1. cubic Ti3CBi (space group Pm-3m, no. 221): r²SCAN (remark: the magnetic order is undecided) net magnetic moment 0.49 μB per atom
2. orthorhombic AlPd5Mg2 (space group Pbam, no. 55): r²SCAN net magnetic moment 0.00 μB per atom